First-principles data

hexagonal Zr2SiC (space group P63/mmc) by LAK => calculated VBM–CBM gap 0.00 eV
Sr3NiO (space group Pm-3m) by vdW-DF2 => formation energy from the elements -1.21 eV/atom
tetragonal ZrTiPd2Cu2Al2 (space group P-4m2), +2.25% uniaxial strain along [001] by DFT (r2SCAN) => mean lateral strain ε_lat -0.934 %
rhombohedral Mg4Pd3Cu (space group R-3m) by LAK (remark: doubtful: it includes the strain energy of another functional's geometry) => formation energy from the elements -0.49 eV/atom
HfW2S8 (space group P-3m1) by PBE0 => calculated lowest direct bandgap 2.056 eV
cubic ordered W0.0625Mo0.9375 (space group Pm-3m) by EAM (force field) => K_0 270 GPa
rhombohedral Mn2Fe2Ni3 (space group R3m), at 10 GPa by BEEF-vdW => total magnetic moment per atom 0.53 μ_B/atom
trigonal Mo3Se2Te4 (space group P3m1) by HSE06+D3(BJ) => calculated lowest direct bandgap 0.677 eV
rhombohedral Ag2PbMo2O8 (space group R-3m) by MACE-MPA-0 (machine-learned potential) => G_H 12.60 GPa, VRH Young's modulus 35.33 GPa, c11 71.08 GPa, c12 48.60 GPa, c13 48.39 GPa, c33 124.5 GPa
monoclinic V2MoSeTe5 (space group Cm) by rVV10 => total magnetic moment per atom 0.16 μ_B/atom
monoclinic Cd2Zn3SeSTe3 (space group Cm), Cm order with 67% unlike pairs by DFT-PBEsol (remark: doubtful: the gap is so narrow that the bands may be crossed or inverted) => calculated VBM–CBM gap 0.12 eV
tetragonal BiZnSbO (space group P4/nmm) by LAK (remark: doubtful: it includes the strain energy of another functional's geometry) => formation energy from the elements -0.46 eV/atom